Simulation summary

Q: What does r2SCAN+rVV10 give for Rb₂SnI₂Br₄ (I4/mmm)?
A: The conduction-band effective mass is 0.31 mₑ.

Task: estimate the r2SCAN+rVV10 result for C₁₄H₁₂CuN₄O₄ (C2/c).
Answer: conduction-band effective mass 37.00 mₑ

Q: What does r²SCAN give for CaAg2ZnF8 (P-1)?
A: The conduction-band effective mass is 12.00 mₑ.

Task: estimate the r2SCAN+rVV10 result for Li2MgHgI6 (R3).
Answer: conduction-band effective mass 1.10 mₑ

Task: estimate the r²SCAN result for Ba₄CoI₂O₁₂ (R3̄m).
Answer: conduction-band effective mass 0.51 mₑ

Task: estimate the r²SCAN result for RhSbO₄ (P2₁/c).
Answer: conduction-band effective mass 0.99 mₑ

Q: What does r²SCAN give for HoAgZrS₄ (Imma)?
A: The conduction-band effective mass is 0.44 mₑ.

Q: What does r2SCAN+rVV10 give for MgTe (magnesium telluride) (Pmmn)?
A: The conduction-band effective mass is 0.24 mₑ.

Q: What does r2SCAN+rVV10 give for LaInSe₂ (R3̄m)?
A: The conduction-band effective mass is 1.00 mₑ.

Task: estimate the r²SCAN result for CdInF5 (C2/c).
Answer: conduction-band effective mass 0.46 mₑ

Task: estimate the r2SCAN+U result for CoAsO₂Cl (P2₁/m).
Answer: conduction-band effective mass 30.00 mₑ

Task: estimate the r²SCAN result for CaMg₃Si₃O₁₀ (P1̄).
Answer: conduction-band effective mass 0.45 mₑ